formula; symmetry; system; method; remark; result
Te2SeO7; -; Te-site vanadium in a sheet, 1 out of 8; HSE; -; electron affinity (EA) 5.58 eV
tetragonal ordered NbW0.8Mo0.2; P4/mmm; -; HISS; -; DOS within ~0.2 eV of EF 0.646 states/eV per atom
trigonal Zr2HfSe3Te3; P3m1; neutral Zr vacancy (next to 3 Se and 3 Te), cell size N_atoms = 36; HSE12s; -; DOS within ~0.4 eV of EF 0.157 states/eV per atom
tetragonal Sn2CuLi2(001) surface; I41/amd; d_slab = 9.6 Å; r²SCAN; -; surface energy γ 0.98 J m-2
monoclinic Al4AgMgBa2; C2/m; -; HSE; -; enthalpy of formation -0.16 eV atom⁻¹
rhombohedral SnPbTe2; R-3m; -; r²SCAN; -; enthalpy of formation -0.38 eV atom⁻¹
D022 Al3Nb; -; Al-site Fe (site 2 of 2), 1 out of 27; SCAN+rVV10; -; "DOS within ~0.4 eV of EF 0.234 states/eV per atom; spin polarisation of the electronic states near the Fermi level -14.65 %; cell spin magnetic moment 4.482 μB; maximum local spin moment 2.986 μB"
monoclinic Fe2Mn2ScLuC4; C2; -; GGA-PBEsol; -; "DOS within ~0.4 eV of EF 0.560 states/eV per atom; LuScMn4C4–LuScFe4C4 mixing energy (F222 endmembers as reference) -12.08 meV atom⁻¹"
Ti6CuTe2; -; (10-10) film, about 12 Å thick (on the ordered crystal's own axes); PBEsol+DMFT; -; calculated band-gap energy 0.00 eV
orthorhombic Ag2BaSiSe2Te2(110) surface; Fmm2; d_slab = 7.3 Å; HISS; doubtful: it includes the strain energy of another functional's geometry; surface energy γ 0.22 J m-2
monoclinic Zr2MnIn2S6(010) surface; C2/m; d_slab = 10.9 Å; r²SCAN+rVV10; "not the ground state; doubtful: it includes the strain energy of another functional's geometry"; surface energy γ 0.93 J m-2
Ti5VGa6; Immm; -; BLYP; doubtful: it includes the strain energy of another functional's geometry; enthalpy of formation -0.27 eV atom⁻¹
monoclinic WCs2O2F4; C2/m; -; r²SCAN+rVV10; -; calculated band-gap energy 2.90 eV
monoclinic Cr2ScTe4(001) surface; C2/m; d_slab = 12.2 Å; SevenNet-0 (machine-learned potential); -; surface energy γ 0.62 J m-2
trigonal Mo2Ta2S3Se5; P3m1; -; SCAN; -; DOS within ~0.4 eV of EF 0.358 states/eV per atom
inverse spinel Ga2NiO4; Imma; O-site N (next to 3 Ga and 1 Ni), 1 out of 16; r²SCAN; not the ground state; "cell spin magnetic moment 7 μB; maximum local spin moment 1.665 μB"
Cs2SiH6; Fm-3m; (110) surface, 5.9 Å film; N12; doubtful: it includes the strain energy of another functional's geometry; surface energy γ 0.12 J m-2
Mg3Ni2Ga; Fd-3m; -; GGA-PBEsol; -; DOS within ~0.4 eV of EF 0.459 states/eV per atom
Ag4Au2Cu; Immm; -; GGA-PBEsol; -; "DOS within ~0.4 eV of EF 0.263 states/eV per atom; VRH shear modulus G 33.54 GPa; isotropic Young's modulus in the Voigt–Reuss–Hill (VRH) scheme 93.17 GPa; highest Γ-point phonon frequency of the simulation cell 185.3 1/cm; νH 0.389; aggregate compressional wave velocity VP 3.748 km/s"
trigonal Cu4Pd7Ti(10-10) surface; P-3m1; d_slab = 7.4 Å; r²SCAN; -; DOS within ~0.2 eV of EF 0.503 states/eV per atom
orthorhombic Sn3Ag4Ba2Ge; Amm2; -; HSE; -; calculated band-gap energy 0.00 eV
tetragonal Mn2BaAs2O; P4/mmm; neutral As on the Mn site, cell size N_atoms = 24; GGA-PBEsol; -; "average nearest-neighbor outward relaxation at the defect site 0.103 Å; greatest distance moved by any host atom 0.103 Å"
monoclinic MnTaTe2; P21/c; 2D form, 1 layer thick; HSE06+D3(BJ); -; "DOS within ~0.2 eV of EF 0.327 states/eV per atom; spin polarisation of the electronic states near the Fermi level -25.39 %; maximum local spin moment 3.480 μB"
monoclinic Zn2Ag2TeO6; C2/m; -; EV93; -; average electron effective mass 0.46 m_e